DFT results

MoNS (R-3m, rhombohedral)
functional: r²SCAN+rVV10
incompressibility: 87 GPa